Formula & Space group & System & Functional & Remark & Surface formation energy [J m⁻²] & observed \\
\hline
orthorhombic Al2GaAg3 & Pmmn & (0 1 0) surface, 4.4 Å thick layer & r2SCAN & - & 1.1 & - \\
rhombohedral ordered Mg0.2Cd0.8S & R3m & (11-20) surface, 4.1 Å thick layer & PBEsol & - & 0.4 & - \\
tetragonal GaNa3I4 & I4/mmm & (1 0 0) surface, 16.0 Å thick layer & HSE12 & doubtful: it includes the strain energy of another functional's geometry & 0.1 & - \\
orthorhombic CoMn5 & Cmmm & (1 0 0) surface, 3.5 Å thick layer & LDA+SOC & doubtful: it includes the strain energy of another functional's geometry & 4.3 & - \\
cubic InAgIrMg & F-43m & (1 1 0) surface, 6.8 Å thick layer & r2SCAN & - & 1.1 & - \\
tetragonal ScSrP & P4/nmm & (1 0 0) surface, 22.9 Å thick layer & r2SCAN & - & 0.8 & - \\
FeB-type titanium monosilicide & Pnma & (1 1 0) surface, 4.7 Å thick layer & HSE06 & doubtful: it includes the strain energy of another functional's geometry & 2.0 & - \\
trigonal RhBa2 & P-3m1 & (11-20) surface, 6.6 Å thick layer & BEEF-vdW & doubtful: it includes the strain energy of another functional's geometry & 0.4 & - \\
hexagonal InPd3 & P6_3/mmc & (0001) surface, 15.9 Å thick layer & HISS & doubtful: it includes the strain energy of another functional's geometry & 1.2 & - \\
cubic SnCu3 & Pm-3m & (1 1 1) surface, 6.6 Å thick layer & HSE06 & doubtful: it includes the strain energy of another functional's geometry & 0.7 & - \\
YbMgGe & Pnma & (100) surface, 7.2 Å film & r2SCAN & - & 1.0 & - \\
rhombohedral ordered Sr0.375Ca0.625 & R-3m & (11-20) surface, 6.0 Å thick layer & PBEsol & - & 0.5 & - \\
Ca2GaSi & Amm2 & (010) surface, 13.2 Å film & MS-B86bl & doubtful: it includes the strain energy of another functional's geometry & 0.9 & - \\
ceria (ceric oxide) & Fm-3m & (1 1 1) surface, 15.6 Å thick layer & LDA (VWN) & doubtful: it includes the strain energy of another functional's geometry & 1.0 & CeO2 (Fm-3m): mean surface energy = 1.16 J/m² (surface enthalpy, anhydrous surface, averaged over facets, calorimetry on nanoparticles) \\
Sc3IrGa2Al3 & P-62m & (10-10) surface, 17.2 Å film & r2SCAN & - & 1.8 & - \\
hexagonal Sc2CS & P6_3/mmc & (11-20) surface, 3.4 Å thick layer & SevenNet-l3i5 (machine-learned potential) & - & 1.2 & - \\
cubic GaYF6 & Fm-3m & (0 0 1) surface, 4.1 Å thick layer & HSE06 & - & 0.8 & - \\
monoclinic AlV8Ge2 & C2/m & (0 0 1) surface, 16.8 Å thick layer & PBEsol & - & 2.7 & - \\
monoclinic Sc5AsTe5 & C2/m & (1 0 0) surface, 18.1 Å thick layer & LDA & doubtful: it includes the strain energy of another functional's geometry & 1.1 & - \\
Ti2CrCN2 & Immm & (010) surface, 8.3 Å film & MACE-MPA-0 (machine-learned potential) & - & 1.8 & - \\
orthorhombic ordered Hf0.5Zr0.375Ti0.125 & Pmn2_1 & (1 1 0) surface, 10.6 Å thick layer & HSE06 & doubtful: it includes the strain energy of another functional's geometry & 2.1 & - \\
tetragonal Ga3VNb4 & I4/mcm & (1 0 1) surface, 6.7 Å thick layer & HSE06 & doubtful: it includes the strain energy of another functional's geometry & 2.4 & - \\
hexagonal InHf4MgN2 & P-6m2 & (11-20) surface, 8.0 Å thick layer & r2SCAN+SOC & doubtful: it includes the strain energy of another functional's geometry & 1.9 & - \\
tetragonal Pt5Ti3 & P4/mmm & (1 1 0) surface, 7.0 Å thick layer & PBEsol & - & 1.7 & - \\
ScPdSi & Pnma & (001) surface, 14.9 Å film & r2SCAN & - & 1.9 & - \\
monoclinic Sc7Y3 & C2/m & (0 1 0) surface, 7.0 Å thick layer & r2SCAN+rVV10 & - & 1.2 & - \\
Ga3AlPAs3 & P3m1 & (11-20) surface, 5.9 Å film & AM05 & doubtful: it includes the strain energy of another functional's geometry & 0.7 & - \\
HfRu2Ge & Fm-3m & (110) surface, 6.6 Å film & HSE06 & doubtful: it includes the strain energy of another functional's geometry & 2.5 & - \\
Ti5Si & R32 & (10-10) surface, 7.2 Å film & BEEF-vdW & doubtful: it includes the strain energy of another functional's geometry & 2.1 & - \\
orthorhombic Mo2V & Cmcm & (0 1 0) surface, 13.0 Å thick layer & r2SCAN+SOC & - & 3.1 & - \\
HfCo2Al5 & I4/mmm & (100) surface, 7.9 Å film & r2SCAN & - & 2.2 & - \\
Sr4Sn2Bi5 & P2/m & (001) surface, 9.9 Å film & r2SCAN & - & 0.4 & - \\